Calculated properties

1. monoclinic Ni2La4N in C2/m: r2SCAN PDOS(EF) of lanthanum 5d orbitals per eV per atom of La 0.92, PDOS(EF) of lanthanum 4f orbitals per eV per atom of La 0.086, PDOS(EF) of nickel 3d orbitals per eV per atom of Ni 0.39, PDOS(EF) of nitrogen 2p orbitals per eV per atom of N 0.14
2. tetragonal LiSi in I4_1/a: r2SCAN PDOS(EF) of silicon 3p orbitals per eV per atom of Si 0.008
3. monoclinic Bi2Ti8Sb in C2/m: r2SCAN PDOS(EF) of titanium 3d orbitals per eV per atom of Ti 0.53, PDOS(EF) of bismuth 6s orbitals per eV per atom of Bi 0.015, PDOS(EF) of bismuth 6p orbitals per eV per atom of Bi 0.072, PDOS(EF) of antimony 5s orbitals per eV per atom of Sb 0.010, PDOS(EF) of antimony 5p orbitals per eV per atom of Sb 0.056
4. monoclinic Rh3RuFe in P2_1/m: r2SCAN PDOS(EF) of iron 3d orbitals per eV per atom of Fe 0.65, PDOS(EF) of ruthenium 4d orbitals per eV per atom of Ru 0.99, PDOS(EF) of rhodium 4d orbitals per eV per atom of Rh 0.86